First-principles data

Crystal; Space group; Case; Theory; Remark; Ionization energy [eV]
GaAl2BN4(100) slab; No. 82; film thickness 8.5 Å; mTASK; doubtful: a missing or small moment may come from starting with too little spin, or none; 5.63
Hg2Zn3S5(010) slab; No. 44; film thickness 9.9 Å; r2SCAN meta-GGA; -; 5.86
MoReS4; -; nanosheet; DFT-LDA; -; 4.90
LaAuO(101) slab; No. 129; film thickness 3.5 Å; r²SCAN+D3(BJ)-ATM; -; 3.90
CsGaBr4; Pnma; (001) surface, 10.0 Å film; TASK; -; 7.62
Cu2SnBr6; No. 148; nanosheet, number of layers: 1; r²SCAN+D3(BJ); -; 5.95
RbLiZnO2(100) slab; No. 12; film thickness 14.3 Å; BEEF-vdW; -; 3.26
VPt3S2Se6; -; Rh substituting for Pt (site 3 of 3) in a sheet, 16.7% Rh; mBEEF; -; 5.87
Bi2PoSe2; No. 160; nanosheet, number of layers: 1; TASK; doubtful; 6.19
In3Al2P3Sb2(010) slab; No. 8; film thickness 4.2 Å; GGA-PBEsol; -; 5.32
Pb5CdS6; P-3m1; (10-10) surface, 10.7 Å film; HISS+SOC; -; 5.43
InSiTe3; -; nanosheet; r²SCAN+rVV10; -; 5.50
Si3Ge2Sn(010) slab; No. 8; H-terminated 8.0 Å slab; rSCAN; -; 4.74
Ca2CdI6; No. 12; nanosheet, number of layers: 1; HSE06+D3; -; 7.27
Cs2TlVSe4; I-42m; (100) surface, 8.4 Å film; vdW-DF2; -; 5.36
anti-CdCl2-type Cs2O(11-20) slab; No. 166; film thickness 8.3 Å; DFT-LDA; -; 2.41